Computed values

At the r2SCAN+rVV10 level, the point defect Na_i in α-MoTe2 shows a d_min(Na–Te), q = +1 of 2.83 Å.